At the r²SCAN level, the (1 0 0) face of Y<sub>2</sub>PdSi<sub>3</sub> (No. 69) (a half-occupied layer of Y termination above PdSi<sub>3</sub>) shows a direction-averaged surface stress (tensile positive) of -0.3 N/m.